Calculated properties

Calculations on CaAuAl (P31m, #157) with DFT-LDA yield a DOS near EF (about ±0.4 eV) of 0.543 states/eV per atom.
With MS-B86bl, we obtain for Y2Pd2Ga3 (C2/m) a DOS near EF (about ±0.4 eV) of 0.564 states/eV per atom.